{"compound": "rhombohedral Ca2LaZn2Ga2(11-20) surface", "space_group": "R-3m", "system": "slab thickness = 11.1 Å", "method": "HSE06", "remark": "doubtful: the cells may differ in a second way, such as a distortion that only some of them made, so their differences needn't come from the stated change", "near-Fermi-level density of states (DOS, window half-width ≈ 0.2 eV) [states/eV per atom]": 0.513}
{"compound": "tetragonal Ba2IrO4", "space_group": "I4/mmm", "system": "Cs-on-Ba substitution (Cs_Ba), 25% Cs-doped", "method": "r2SCAN+D3(BJ)-ATM", "near-Fermi-level density of states (DOS, window half-width ≈ 0.4 eV) [states/eV per atom]": 0.556}
{"compound": "orthorhombic Mg4Zn4SeTe7", "space_group": "Pmm2", "method": "PET-OMat-S (machine-learned potential)", "transverse wave speed cT in a polycrystalline solid [km s⁻¹]": 1.938, "θD^el [K]": 205.1}
{"compound": "cubic Nb6IrSn", "space_group": "Pm-3", "system": "As-on-Sn substitution (As_Sn), substitution level 1/4", "method": "PBEsol", "near-Fermi-level density of states (DOS, window half-width ≈ 0.4 eV) [states/eV per atom]": 1.023}